DFT results

[PET-OMat-S (machine-learned potential)] Zn2SSe (I-42d): cell volume per atom = 22 Å3/atom
[r²SCAN] HfTiWAl2Ga (Cm, no. 8), (1,1) superlattice: ρ = 8.878 g/cm^3, mean NN distance = 2.730 Å, lattice parameter along the a axis = 8.924 Å, unit cell dimension b = 5.191 Å, length of lattice vector c = 5.237 Å, β (conventional cell) = 124.6 deg
[PBEsol] NaCuBrI (P3m1, no. 156) (remark: doubtful): directional harmonic mean hole mass ⟨1/mh*⟩⁻¹ = 0.552 m₀
[PET-OMat-S (machine-learned potential)] Ni2Al3 (I4/mmm, no. 139): cell volume per atom = 13 Å3/atom